First-principles data

rVV10 gives triclinic HfTeSe₂S₂ (P1̄) a ΔH_f of -0.73 eV atom⁻¹.
LDA predicts that orthorhombic F (Fmmm) (at 2 GPa) (remark: without LO-TO splitting) has a maximum zone-center phonon frequency (no LO-TO splitting) of 967 cm⁻¹.
PBEsol predicts that trigonal BeCd₂Se₃ (P3m1) has a single-crystal elastic constant C13 of 41.29 GPa, a single-crystal elastic constant C33 of 117.0 GPa, a single-crystal elastic constant C44 of 16.71 GPa, a polycrystalline Poisson's ratio ν (Hill average) of 0.350, a longitudinal wave speed c_L in a polycrystal of 3.876 km s⁻¹ and a polycrystalline shear wave velocity of 1.863 km s⁻¹.
r2SCAN predicts that monoclinic KInSiGeO₆ (C2) has an effective mass of electrons of 0.39 m_e.
PBEsol predicts that monoclinic Cu₂ZnSiSeSTe₂ (Cm) has a ΔH_f of -0.27 eV atom⁻¹.
optB88-vdW predicts that hexagonal Zr₆PdSi₂ (P6̄2m) has a theoretical band gap of 0.00 eV.
vdW-DF-cx gives tetragonal MgCu₂GeTe₄ (I4̄2m) a ΔH_f of -0.15 eV atom⁻¹.
HSE06 gives cubic ScAlF₆ (Fm3̄m) (remark: doubtful) a hole conductivity effective mass (directional harmonic mean) of 2.879 m_e.
BEEF-vdW gives hexagonal Ni₂CuSn (P6₃/mmc) a ΔH_f of -0.02 eV atom⁻¹.
PET-OMAD-S (machine-learned potential) gives tetragonal Ta₂Nb (I4/mmm) a ΔH_f of 0.00 eV atom⁻¹.
HSE06+D3(BJ) predicts that monoclinic CaCdF₂Cl₂ (P2/m) (remark: doubtful: this method may have relaxed the cell to another structure than the given one) has a theoretical band gap of 5.37 eV.
PBEsol predicts that tetragonal HfZrCu (I4mm) has a θ_D from elastic constants of 296.1 K.
r2SCAN predicts that rhombohedral CuGeAsTe (R3m) has a N(E) within ~0.2 eV of E_F of 0.267 states/eV per atom and a mean Fermi velocity ⟨v_F⟩ of 4.414 10⁵ m/s.
HSE06 predicts that rhombohedral CoPdGe₄ (R3̄m) (-3% biaxial strain in the (0001) plane, other dimensions held) has a N(E) within ~0.2 eV of E_F of 0.205 states/eV per atom, an E_strained − E_unstrained of 28.40 meV atom⁻¹ and an avg. in-plane stress (+ = tension) of -10.10 GPa.
r2SCAN gives KBrF2 (P63/mmc) (on the lattice of RbBrF2) (remark: without LO-TO splitting) a maximum zone-center phonon frequency (no LO-TO splitting) of 491 cm⁻¹.
HSE06 gives monoclinic ordered Sc₀.₄In₀.₂Al₀.₄N (C2/m) a theoretical direct band gap of 3.239 eV and a hole conductivity effective mass (directional harmonic mean) of 0.582 m_e.
rigid-ion Morse (force field) predicts that hexagonal ordered Mg₀.₅Zn₀.₅O (P6₃mc) (at 1.5 GPa) has a volume per atom of 11.7 A^3/atom.
PET-OMAD-S (machine-learned potential) predicts that tetragonal ordered K₀.₅Na₀.₅MgAs (P4mm) has a lowest q = 0 optical phonon frequency ν_opt (minus sign if imaginary) of 86.78 cm⁻¹, a κ_l,avg (300 K) of 1.574 W/mK, a κ_L perpendicular to c at 300 K of 2.064 W/mK, a lattice thermal conductivity parallel to c (300 K) of 0.592 W/mK and a directionally averaged lattice thermal conductivity at 300 K without isotope scattering of 1.605 W/mK.
SCAN predicts that Ru5Pt3 (P-6m2) has a N(E) within ~0.2 eV of E_F of 1.046 states/eV per atom.
HSE06 gives tetragonal ordered Cs₀.₂₅K₀.₂₅Rb₀.₅MgP (I4mm) a theoretical direct band gap of 2.321 eV, a hole conductivity effective mass (directional harmonic mean) of 0.739 m_e, an isotropic shear modulus μ (Hill approximation) of 18.86 GPa, a Hill-averaged Young's modulus of 45.13 GPa, a single-crystal elastic constant C11 of 73.13 GPa and a single-crystal elastic constant C12 of 8.85 GPa.
PBEsol gives Ni3PdCd8 (Pm-3m) a volume per atom of 19.2 A^3/atom.
LDA gives monoclinic HfNb₂TaC₄ (P2/m) a N(E) within ~0.2 eV of E_F of 0.329 states/eV per atom.
rigid-ion Morse (force field) gives tetragonal ordered Sr₀.₅Ca₀.₅O (P4/mmm) (remark: without LO-TO splitting) a maximum zone-center phonon frequency (no LO-TO splitting) of 493 cm⁻¹.
rVV10 predicts that monoclinic Ge₄S₇O (Cm) has an effective mass of electrons of 0.41 m_e.